Task: estimate the HSE06 result for an oxygen vacancy adjacent to an oxygen vacancy in m-zirconium dioxide (charge -1, spin 1/2, on the O site with 4 Zr at a mean 2.21 Å and the O site with 4 Zr at a mean 2.21 Å, about Ci symmetry, nucleus: Zr with 5 O at 2.06 to 2.26 Å, with the most spin, mean of 2 alike) (remark: hardly checked against measurements for such a metal; much of the isotropic part may be the PAW potential's error; the isotropic part is numerically unsure by about 3 MHz; the orbital term is left out, and may be large; the isotropic part lacks core polarization).
Answer: ⁹¹Zr isotropic hyperfine coupling constant 3.29 MHz